DFT results

formula & symmetry & theory & remark & result \\
\hline
C10H14N2O3 & P-1 & HSE & - & calculated energy gap 2.88 eV \\
Sn₃GeBr₈ & R-3m & r2SCAN+rVV10 & - & density-of-states mass of conduction electrons 0.56 m0; N_C (300 K) 1.1e+19 per cm³; energy difference between the first and second conduction bands 0.89 eV; hole effective mass m_h* 1.7 m0; hole DOS effective mass 5.3 m0; effective density of states at the valence band edge at 300 K 3.1e+20 per cm³ \\
Na₂Mg₂SbP & P4mm & r²SCAN & - & ΔE_f -0.68 eV atom⁻¹ \\
Sc₄Ru₃Ga & R-3m & r²SCAN & metallic, and in good metals electrons carry most of the heat & ratio of bulk to shear moduli (K/G) 2.59; speed of sound (longitudinal) 5.47 km s⁻¹; shear-wave speed c_s 2.76 km s⁻¹; Debye sound velocity v_D 3.10 km s⁻¹; Θ_D 360 K; lower limit of lattice thermal conductivity 0.93 W/(m·K) \\